Q: What does rev-vdW-DF2 give for SiH3N(CH3)2/RhSi(011) (MnP-type, Si-terminated, axes b < a < c) (remark: this method missed its lab check on binding energies; some starts fell apart, so it may be short-lived)?
A: The harmonic-oscillator adsorption free energy at 10 Pa, 200 °C is -0.33 eV, the harmonic-oscillator adsorption free energy at 10 Pa, 300 °C is -0.04 eV and the harmonic-oscillator adsorption free energy at 10 Pa, 400 °C is 0.25 eV.

Q: What does optB88-vdW//rev-vdW-DF2 give for CH3CN on Ni/Si-terminated NiSi(111) (remark: the same calculation in rev-vdW-DF2 missed its lab check on binding energies)?
A: The harmonic-oscillator adsorption free energy at 10 Pa, 200 °C is -0.48 eV, the harmonic-oscillator adsorption free energy at 10 Pa, 300 °C is -0.21 eV and the harmonic-oscillator adsorption free energy at 10 Pa, 400 °C is 0.07 eV.

Q: What does r2SCAN+rVV10//rev-vdW-DF2 give for CH3F adspecies on the Si termination of NiSi2(111) (remark: the same calculation in rev-vdW-DF2 missed its lab check on binding energies)?
A: The harmonic-oscillator adsorption free energy at 10 Pa, 200 °C is 0.77 eV, the harmonic-oscillator adsorption free energy at 10 Pa, 300 °C is 0.95 eV and the harmonic-oscillator adsorption free energy at 10 Pa, 400 °C is 1.13 eV.

Task: estimate the r2SCAN+rVV10//rev-vdW-DF2 result for CH3CH2NHCH3 adsorbed on Ru(0001) (remark: the same calculation in rev-vdW-DF2 missed its lab check on binding energies).
Answer: harmonic-oscillator adsorption free energy at 10 Pa, 200 °C -0.31 eV, harmonic-oscillator adsorption free energy at 10 Pa, 300 °C -0.05 eV and harmonic-oscillator adsorption free energy at 10 Pa, 400 °C 0.21 eV

Task: estimate the optB88-vdW//rev-vdW-DF2 result for SiCl2 adsorbed on Si-terminated TaSi2(10-12) (remark: the same calculation in rev-vdW-DF2 missed its lab check on binding energies).
Answer: harmonic-oscillator adsorption free energy at 10 Pa, 200 °C -0.69 eV, harmonic-oscillator adsorption free energy at 10 Pa, 300 °C -0.44 eV and harmonic-oscillator adsorption free energy at 10 Pa, 400 °C -0.19 eV

Q: What does rev-vdW-DF2 give for adsorbed NH3 on the Si-terminated (011) facet of PtSi (axes chosen so that b < a < c) (remark: this method missed its lab check on binding energies)?
A: The harmonic-oscillator adsorption free energy at 10 Pa, 200 °C is -0.01 eV, the harmonic-oscillator adsorption free energy at 10 Pa, 300 °C is 0.22 eV and the harmonic-oscillator adsorption free energy at 10 Pa, 400 °C is 0.44 eV.

Task: estimate the rev-vdW-DF2 result for cyclo-C(CH2CH3)CH2CH2CH2CH2CH adsorbed on Mo(110) (remark: this method missed its lab check on binding energies).
Answer: harmonic-oscillator adsorption free energy at 10 Pa, 200 °C -0.29 eV, harmonic-oscillator adsorption free energy at 10 Pa, 300 °C 0.00 eV and harmonic-oscillator adsorption free energy at 10 Pa, 400 °C 0.29 eV

Q: What does rev-vdW-DF2 give for Zn(C2H5)(acac) adsorbed on Ni(111) (acac: acetylacetonate) (remark: this method missed its lab check on binding energies; some starts fell apart, so it may be short-lived)?
A: The harmonic-oscillator adsorption free energy at 10 Pa, 200 °C is -0.48 eV, the harmonic-oscillator adsorption free energy at 10 Pa, 300 °C is -0.17 eV and the harmonic-oscillator adsorption free energy at 10 Pa, 400 °C is 0.14 eV.

Task: estimate the optB88-vdW//rev-vdW-DF2 result for MoF5 adsorbed on Si-terminated Mo3Si(110) (remark: the same calculation in rev-vdW-DF2 missed its lab check on binding energies; some starts fell apart, so it may be short-lived).
Answer: harmonic-oscillator adsorption free energy at 10 Pa, 200 °C -1.38 eV, harmonic-oscillator adsorption free energy at 10 Pa, 300 °C -1.07 eV and harmonic-oscillator adsorption free energy at 10 Pa, 400 °C -0.77 eV

Task: estimate the r2SCAN+rVV10//rev-vdW-DF2 result for CH2CCHCCH adsorbed on Al/Rh-terminated RhAl(110) (remark: the same calculation in rev-vdW-DF2 missed its lab check on binding energies).
Answer: harmonic-oscillator adsorption free energy at 10 Pa, 200 °C -2.13 eV, harmonic-oscillator adsorption free energy at 10 Pa, 300 °C -1.81 eV and harmonic-oscillator adsorption free energy at 10 Pa, 400 °C -1.49 eV

Task: estimate the r2SCAN+rVV10//rev-vdW-DF2 result for NH3 adsorbed on Hf/N-terminated HfN(100) (remark: the same calculation in rev-vdW-DF2 missed its lab check on binding energies; the program warned about an electronic state).
Answer: harmonic-oscillator adsorption free energy at 10 Pa, 200 °C -0.08 eV, harmonic-oscillator adsorption free energy at 10 Pa, 300 °C 0.13 eV and harmonic-oscillator adsorption free energy at 10 Pa, 400 °C 0.33 eV

Q: What does optB88-vdW//rev-vdW-DF2 give for WOCl2 on Si-terminated tetragonal WSi2(112) (remark: the same calculation in rev-vdW-DF2 missed its lab check on binding energies; some starts fell apart, so it may be short-lived)?
A: The harmonic-oscillator adsorption free energy at 10 Pa, 200 °C is -2.47 eV, the harmonic-oscillator adsorption free energy at 10 Pa, 300 °C is -2.17 eV and the harmonic-oscillator adsorption free energy at 10 Pa, 400 °C is -1.87 eV.

Q: What does rev-vdW-DF2 give for Zn(Me-amd)(C2H5) adsorbed on Ir(111) (Me-amd: N,N'-dimethylacetamidinate) (remark: this method missed its lab check on binding energies)?
A: The harmonic-oscillator adsorption free energy at 10 Pa, 200 °C is -1.32 eV, the harmonic-oscillator adsorption free energy at 10 Pa, 300 °C is -0.96 eV and the harmonic-oscillator adsorption free energy at 10 Pa, 400 °C is -0.60 eV.

Task: estimate the r2SCAN+rVV10//rev-vdW-DF2 result for CuI adsorbate on the aluminum-terminated (001) face of θ-CuAl2 (remark: the same calculation in rev-vdW-DF2 missed its lab check on binding energies).
Answer: harmonic-oscillator adsorption free energy at 10 Pa, 200 °C -2.30 eV, harmonic-oscillator adsorption free energy at 10 Pa, 300 °C -2.05 eV and harmonic-oscillator adsorption free energy at 10 Pa, 400 °C -1.81 eV

Task: estimate the RPBE//rev-vdW-DF2 result for AlHF2 adsorbed on the W(110) surface (remark: the same calculation in rev-vdW-DF2 missed its lab check on binding energies).
Answer: harmonic-oscillator adsorption free energy at 10 Pa, 200 °C -0.68 eV, harmonic-oscillator adsorption free energy at 10 Pa, 300 °C -0.43 eV and harmonic-oscillator adsorption free energy at 10 Pa, 400 °C -0.18 eV

Q: What does optB88-vdW//rev-vdW-DF2 give for Al(N(CH3)2)2(EtCp) adsorbed on Al/Ni-terminated NiAl(110) (remark: the same calculation in rev-vdW-DF2 missed its lab check on binding energies)?
A: The harmonic-oscillator adsorption free energy at 10 Pa, 200 °C is -1.01 eV, the harmonic-oscillator adsorption free energy at 10 Pa, 300 °C is -0.66 eV and the harmonic-oscillator adsorption free energy at 10 Pa, 400 °C is -0.31 eV.